Q: What does DFT (r2SCAN) give for Sc4Zr2Ti3Al19 (Pmmm)?
A: The bulk modulus B is 101 GPa.